Computed values

Compound; Space group; System; Functional; Remark; Result
Cu6InSn; No. 187; (11-20) surface plane, 8.1 Å thick film; r²SCAN; doubtful; average DOS within approximately ±0.2 eV of the Fermi level 0.320 states/eV per atom
SnS2; No. 166; Rh on the Sn site (site 2 of 2), substituted fraction x = 1/12; r2SCAN+D3(BJ); -; "a-axis lattice constant 3.657 Å; lattice parameter c 52.25 Å; ⟨dNN⟩ (dopant site, 6-fold coordination) 2.389 Å; change in average atomic volume -2.653 %"
ZrTi2Mn; No. 123; (110) surface plane, 6.4 Å thick film; HSEsol; -; work function Φ 4.18 eV
rocksalt MgSe; No. 225; S on the Se site, substituted fraction x = 1/27; HSE06; doubtful: it includes the strain energy of another functional's geometry; ΔE_sub -0.29 eV
Ti3In; No. 59; (001) surface plane, 10.5 Å thick film; r²SCAN; -; work function Φ 4.08 eV
Ga6PAs2Sb3; No. 8; neutral P-on-Sb antisite defect (site 1 of 3), pure-element reservoirs, 36-atom supercell; r2SCAN+rVV10; doubtful: it includes the strain energy of another functional's geometry; formation energy -0.41 eV
stannite CuZn2GaS4; -; Br on the S site, x_Br = 25%; LDA; -; "theoretical max. energy gap near EF 0.452 eV; theoretical gap between the highest occupied and lowest unoccupied levels 0.000 eV"
MoSi2; Pnma; (001) surface, 16.7 Å film; HISS; doubtful: it includes the strain energy of another functional's geometry; surface energy σ 3.04 J/m²
Hf2Pt3Ni3; No. 194; neutral Pt-on-Hf antisite defect (site 2 of 2), 48-atom simulation cell; r²SCAN; -; "mean radial displacement of the defect's first coordination shell (positive outward) -0.008 Å; largest displacement magnitude among host-lattice atoms 0.030 Å"
CsNaPo; No. 129; (100) surface plane, 8.0 Å thick film; PBEsol; -; theoretical E_gap 1.27 eV
Ti4GaAlN2; No. 187; neutral O interstitial defect, pure-element reservoirs, 32-atom supercell; SevenNet-0 (machine-learned potential); -; formation energy -3.04 eV
Sr4HgPb2; No. 166; (10-11) surface plane, 9.6 Å thick film; r2SCAN+rVV10; doubtful: it includes the strain energy of another functional's geometry; surface energy σ 0.84 J/m²
BaSc2S3; No. 164; (11-20) surface plane, 5.7 Å thick film; SevenNet-0 (machine-learned potential); -; surface energy σ 0.55 J/m²
Hf6HgBiPb; No. 174; -; rMGGAC; -; average DOS within approximately ±0.4 eV of the Fermi level 0.548 states/eV per atom
rammelsbergite (NiAs2); No. 58; (100) surface plane, 11.8 Å thick film; r2SCAN+rVV10; -; work function Φ 4.89 eV
BaYPt2P2; No. 164; (11-20) surface plane, 10.3 Å thick film; WC; -; work function Φ 3.17 eV